DFT results

compound, case, theory, remark, out-of-plane 2D polarization (positive upward) [pC/m], electrostatic potential offset of the upper vacuum from the lower vacuum [V]
an α-In2Se3-type monolayer of Ga2SeTe2 (Te-Ga-Se-Ga-Te from the bottom), "relaxed from a polar start, fourfold metal below and sixfold above", HSE06 on r2SCAN+rVV10 geometries, not checked against measurements; the polar form has no barrier to reversal; another form is lower than the polar one, -8.6, -0.971